Formula  Symmetry  Method  Remark  Total magnetic moment per atom [μ_B/atom]
BaSb2O(BO3)2  Pnma  DFT (r2SCAN)  -  0.00
SrPrCoO4  I4mm  r²SCAN+U  4f moments left out  0.00
InGeSe  R-3m  r²SCAN+rVV10  -  0.00
ScMg3Au2  Pmc21  DFT (r2SCAN)  -  0.00
4H hexagonal Ag  -  DFT (r2SCAN)  -  0.00
Ba2NbS4  I4/mmm  DFT (r2SCAN)  -  0.00
Cd2GeTe4  I-4  HSE06+D3  -  0.00
Tm3Ni2Ga9  Immm  DFT (r2SCAN)  4f moments left out  0.00
V25O32  P1  r²SCAN+U  -  0.00
CaNi4O8  R-3m  DFT (r2SCAN)  -  0.00
Sc3TaOs4  Im-3m  DFT (r2SCAN)  -  0.00
strontianite (SrCO3)  Pnma  DFT (r2SCAN)  -  0.00
AlSiS  R-3m  r²SCAN+D4  -  0.00
La5Pt2O12  C2/m  DFT (r2SCAN)  the magnetic order is undecided  0.05
Bi5Rh2O12  C2/m  DFT (r2SCAN)  -  0.00
ZrTiN  Cmmm  DFT (r2SCAN)  -  0.00
KPd5  P6/mmm  DFT (r2SCAN)  -  0.00
MnGaAl3  Imma  DFT (r2SCAN)  -  0.00
MnCoSi4  I4/m  DFT (r2SCAN)  -  0.14
RbO3  P21/c  HSEsol  the magnetic order is undecided  0.00
Pt7CdSb2  I4/mmm  DFT (r2SCAN)  -  0.00
BiCu3O6  Cmmm  DFT (r2SCAN)  -  0.40
InSn2S4  Cmmm  r²SCAN+rVV10  -  0.00
β-RhBi2  -  r²SCAN+D4  -  0.00
Sr3CaN2Cl2  Cm  DFT (r2SCAN)  -  0.00
K2GeAs2  Ibam  hybrid DFT (HSE06)  -  0.00
AlGe  P63/mmc  DFT (r2SCAN)  -  0.00
AgGaAl4S8  P-42m  DFT (r2SCAN)  -  0.00
Sc4In3Al  P4/mmm  vdW-DF-cx  the magnetic order is undecided  0.00
Na5Bi2  Ibam  DFT (r2SCAN)  the magnetic order is undecided  0.00
NaZn2AlS4  I-42m  DFT (r2SCAN)  -  0.00
LuZr2N3  P-3m1  DFT (r2SCAN)  -  0.00